Simulation summary

crystal; symmetry; method; result
HfPd4Zn3; Pmma; r2SCAN; "imaginary dielectric function ε2 (interband only) at 0.5 eV 74; imaginary dielectric function ε2 (interband only) at 0.75 eV 53; imaginary dielectric function ε2 (interband only) at 1 eV 54; imaginary dielectric function ε2 (interband only) at 1.25 eV 29; imaginary dielectric function ε2 (interband only) at 1.5 eV 20; imaginary dielectric function ε2 (interband only) at 2 eV 13"
Au6Ga2Sn; C2/m; r2SCAN; "imaginary dielectric function ε2 (interband only) at 3 eV 7.7; imaginary dielectric function ε2 (interband only) at 5 eV 4.8"